Calculations on Zr on the Ti site (Zr_Ti) (site 2 of 2) in orthorhombic Ti3NbGe8 [C222, No. 21] (1 out of 6) with PBEsol yield an energy of substitution of -0.3 eV.

With MACE-MPA-0 (machine-learned potential), we obtain for Au substituting for Ag in Y4Ag [I4/m] (1 in 5) an energy of substitution of -1.1 eV.

With PET-OMAD-S+D3(BJ) (machine-learned potential), we obtain for Cu on the Ag site (Cu_Ag) in orthorhombic Cs4Au3Ag [Pmm2, No. 25] (1 out of 4) an energy of substitution of 0.5 eV.

With PET-OMat-S (machine-learned potential), we obtain for Ti on the Sc site (Ti_Sc) (site 1 of 2) in tetragonal Sc2GaAl3N6 [P4mm, No. 99] (1 out of 8) an energy of substitution of 0.2 eV.

With AM05, we obtain for Zn on the Cd site (Zn_Cd) (site 4 of 7) in rhombohedral Cd7Se2Te5 [R3m, No. 160] (1 out of 21) (remark: doubtful: it includes the strain energy of another functional's geometry) an energy of substitution of 0.3 eV.

With PET-OMat-S (machine-learned potential), we obtain for Ti on the Nb site (Ti_Nb) in hexagonal NbGe2 [P6_422, No. 181] (1 out of 9) an energy of substitution of -0.3 eV.

With optB86b-vdW, we obtain for Hf on the Fe site (Hf_Fe) in B2 FeAl (1 out of 16) (remark: doubtful: it includes the strain energy of another functional's geometry) an energy of substitution of 1.2 eV.

Calculations on I on the Te site (I_Te) (site 2 of 3) in monoclinic Sb4Se3Te3 [Cm, No. 8] (1 out of 9) with HSE06+D3(BJ) (remark: doubtful: it includes the strain energy of another functional's geometry) yield an energy of substitution of 0.1 eV.

Calculations on In substituting for Ge in ScZn2Ge [P4/mmm] (1 in 8) with MACE-MPA-0 (machine-learned potential) yield an energy of substitution of 0.6 eV.

Calculations on Pb on the Nb site (Pb_Nb) in orthorhombic NbPt2 [Immm, No. 71] (1 out of 9) with r2SCAN yield an energy of substitution of 3.2 eV.

With PBEsol, we obtain for In on the Hg site (In_Hg) in tetragonal BeHgS2 [P-4m2, No. 115] (1 out of 8) an energy of substitution of 0.4 eV.

With SevenNet-l3i5+D3(BJ) (machine-learned potential), we obtain for Al on the Si site (Al_Si) in orthorhombic TiPdSi [Pnma, No. 62] (1 out of 8) an energy of substitution of 1.0 eV.

Calculations on Pb on the Sc site (Pb_Sc) in trigonal Sc2C [P-3m1, No. 164] (1 out of 18) with HSE06 yield an energy of substitution of 1.9 eV.

Calculations on Si substituting for N (next to 2 Ga and 2 In) in InGa4N5 [Imm2] (1 in 15) with HSE06 yield an energy of substitution of 4.6 eV.

Calculations on Zn on the Al site (Zn_Al) in triclinic In2AlSb3 [P1, No. 1] (1 out of 6) with PBEsol yield an energy of substitution of 0.0 eV.

Calculations on Cd on the vanadium site (Cd_V) in tetragonal scheelite BiVO4 (1 out of 4) with PBEsol yield an energy of substitution of 8.8 eV.

With rev-vdW-DF2, we obtain for Bi on the Sb site (Bi_Sb) (site 4 of 4) in rhombohedral Ga3Al5As4Sb4 [R3m, No. 160] (1 out of 12) (remark: doubtful: it includes the strain energy of another functional's geometry) an energy of substitution of 0.7 eV.

Calculations on P on the Se site (P_Se) (3-fold site) in rhombohedral Sb3Se4 [R-3m, No. 166] (1 out of 16) with BEEF-vdW (remark: doubtful) yield an energy of substitution of 0.2 eV.

With r2SCAN, we obtain for Hg on the In site (Hg_In) in monoclinic InGaAl4Sb6 [Pm, No. 6] (1 out of 4) (remark: doubtful) an energy of substitution of 1.0 eV.

With SevenNet-l3i5 (machine-learned potential), we obtain for Cu on the Nb site (Cu_Nb) in hexagonal NbB2 (1 out of 8) (remark: doubtful) an energy of substitution of 3.7 eV.

With HSE06, we obtain for S on the P site (S_P) (next to 6 Ru and 3 Ti) in trigonal TiRuP [P31m, No. 157] (1 out of 9) an energy of substitution of 1.3 eV.

Calculations on Cu on the Ga site (Cu_Ga) in trigonal Sc3NiGa2Al3 [P31m, No. 157] (1 out of 6) with r2SCAN+SOC yield an energy of substitution of 0.8 eV.

With rev-vdW-DF2, we obtain for Cu on the Ni site (Cu_Ni) in cubic TaNi3 [Pm-3n, No. 223] (1 out of 24) (remark: doubtful: it includes the strain energy of another functional's geometry) an energy of substitution of 0.3 eV.

With SOGGA11, we obtain for Ag on the In site (Ag_In) (next to 4 Au, 3 Sb and 3 Sn) in monoclinic Au4In3SnSb4 [Cm, No. 8] (1 out of 9) (remark: doubtful: it includes the strain energy of another functional's geometry) an energy of substitution of 0.0 eV.

Calculations on Ga substituting for Si in FeAl3Si2 [Pbcn] (1 in 8) with r2SCAN yield an energy of substitution of 0.1 eV.

With LDA, we obtain for Se substituting for As (site 1 of 5) in As5Te7I [P1] (1 in 10) (remark: doubtful: it includes the strain energy of another functional's geometry) an energy of substitution of 0.5 eV.

With r2SCAN, we obtain for Al substituting for Cd in Rb2MgCdF6 [P4/mmm] (1 in 4) an energy of substitution of -2.1 eV.

Calculations on Ag substituting for Ru (site 2 of 3) in V2Mn3Ru3 [R3m] (1 in 12) with r2SCAN (remark: doubtful) yield an energy of substitution of 1.8 eV.

With PET-OMat-S (machine-learned potential), we obtain for Pb on the Ba site (Pb_Ba) in rhombohedral BaOsF6 [R-3m, No. 166] (1 out of 4) an energy of substitution of 5.1 eV.

Calculations on Cu on the Ni site (Cu_Ni) in tetragonal Fe7Ni [P4/mmm, No. 123] (1 out of 4) with PBEsol (remark: doubtful) yield an energy of substitution of 0.4 eV.

With r2SCAN, we obtain for Sr on the Nb site (Sr_Nb) in wolframite InNbO4 (1 out of 4) an energy of substitution of 8.6 eV.

With rMS-RPBEl, we obtain for Cu on the Au site (Cu_Au) in tetragonal Ni2AuIn [P4/mmm, No. 123] (1 out of 8) an energy of substitution of 0.4 eV.